First-principles data

Y2NiGa (P21/m) by r2SCAN -> mass density 5.74 g/cm3, energy relative to competing phases 28 meV atom⁻¹, atomisation energy per atom 4.47 eV per atom, density of states at the Fermi level 0.66 per eV per atom